First-principles data

r²SCAN run on ZrPt2In7 (space group I4/mmm, #139) finished: density ρ = 9.69 g/cc, energy above the convex hull of competing phases = 18 meV atom⁻¹, cohesive energy = 3.87 eV/atom, electronic density of states at the Fermi level N(E_F) = 0.29 per eV per atom
r²SCAN run on Li2TiO2F (space group P-3m1) finished: maximum atomic magnetic moment μ_max = 0.53 Bohr magnetons, magnetisation μ_0M = 0.00 T, absolute value of the spin polarization at E_F = 0.00 %, min(E_non-FM) − E_FM = -7 meV per magnetic atom
r²SCAN run on ScPd5Se (space group P4/mmm, #123) finished: G-modulus = 48 GPa, Young modulus = 129 GPa
r²SCAN run on Tb2Sn2O7 (space group Fd-3m) finished: density ρ = 7.84 g/cc, energy above the convex hull of competing phases = -80 meV atom⁻¹
RPBE run on Hf3V2Ge3 (10-10) (space group P6_3/mcm, #193) finished: RPBE adsorption energy of N = -1.42 eV
r2SCAN+U run on Ca2MnF6 (space group P-3m1, #164) finished: maximum atomic magnetic moment μ_max = 4.37 Bohr magnetons, magnetisation μ_0M = 0.00 T, min(E_non-FM) − E_FM = -4 meV per magnetic atom
PET-MAD, on structures that it relaxed and DFT didn't run on Hf4N5 (space group I4/m), (001) surface (remark: on (001), with the saddle 0.83 eV below the gas) finished: MLIP activation barrier E_a for H2O dissociation from the gas phase at MLIP-optimized geometries = 0.00 eV
r2SCAN+rVV10 run on CuGa2O4 (space group I4_1/amd, #141) finished: calculated band gap = 0.5 eV [measured: CuGa2O4 (amorphous): optical gap 3.59 eV (film, as-deposited by RF sputtering, not crystallized, Tauc plot)]
DD-r2SCANH with spin-orbit coupling run on tetragonal BaTiO3 finished: calculated band gap = 3.8 eV [measured: band gap 3.3 eV (n-type)]
r2SCAN+rVV10 run on SrSn3Se4 (space group Pm, #6) finished: density ρ = 5.66 g/cc, energy above the convex hull of competing phases = 31 meV atom⁻¹, cohesive energy = 3.80 eV/atom
GGA-PBEsol run on Mg2GeN2 (100) (space group P4_2/mbc, #135) finished: γ_surf = 1.2 J/m²
HSE06 without dispersion (on r2SCAN+U+rVV10's structures) run on CrOF (space group Pmmn, #59), scheme: MBD-FI, parts: layers finished: exfoliation energy E_exf at the HSE06 level with no vdW term = -3.8 meV/Å^2
r²SCAN run on Na4WO5 (space group P-1, #2) finished: density ρ = 4.98 g/cc, energy above the convex hull of competing phases = -131 meV atom⁻¹, cohesive energy = 4.82 eV/atom
r²SCAN run on Sc2Rh3Au3 (space group P4mm) finished: formation enthalpy = -0.7 eV/atom
r²SCAN run on Zr4CuN2 (space group Cmcm, #63), Ag interstitial defect (Ag_i) (remark: with one Cu atom pushed out of its site) finished: partial atomic volume of a single added Ag atom = 19.6 Å^3
r²SCAN run on Sc6GeSe5 (space group C2/m), (10-1) surface finished: work function Φ = 3.1 eV
r²SCAN run on MgPtCd (space group P6_3/mmc, #194) finished: formation enthalpy = -0.5 eV/atom
r²SCAN run on ScMoO4 (space group Pbcn) finished: density ρ = 4.94 g/cc, energy above the convex hull of competing phases = 51 meV atom⁻¹, cohesive energy = 6.31 eV/atom
r²SCAN run on TiTa2Mo (space group F-43m), (331) surface finished: γ_surf = 2.6 J/m²
r2SCAN+rVV10 run on NaAlTe2 (space group I-42d, #122) finished: volume = 33 A^3/atom
vdW-DF3-opt2 run on Bi2TeS2 (space group R3m, #160) finished: density ρ = 7.10 g/cc, energy above the convex hull of competing phases = 13 meV atom⁻¹
r2SCAN+U run on FeO (212) (space group C2/c, #15), on: cation finished: energy change upon CO adsorption on a metal or metalloid ion = -0.97 eV
r²SCAN run on Pb6SiO8 (space group F-43m, #216) finished: volume = 20 A^3/atom
r²SCAN run on MnCo3B4 (space group P2_1/m, #11) finished: density ρ = 7.32 g/cc, energy above the convex hull of competing phases = 31 meV atom⁻¹, cohesive energy = 5.57 eV/atom, electronic density of states at the Fermi level N(E_F) = 0.25 per eV per atom